PBE gives TiCoSi (Pnma) (remark: doubtful: it includes the strain energy of another functional's geometry) an energy of formation of -0.79 eV per atom. PBE predicts that Cd2Mn2AsPI2 (P3m1) (1/1 superlattice) has a density of 5.847 g/cm³, a mean distance to the nearest neighbour of 2.722 Å, a lattice constant a of 3.967 Å, a lattice constant c of 14.47 Å, a mean distance from P to its 3 nearest neighbours of 2.430 Å and a mean distance from As to its 3 nearest neighbours of 2.585 Å. PET-OMAD-S (machine-learned potential) predicts that intermetallic BaSrAl8 (P4/mmm) (1/1 superlattice) has an energy of formation of -0.21 eV per atom. PBE+D3(BJ) gives an ultrathin sheet of indium selenide InSe an electron affinity of 4.37 eV.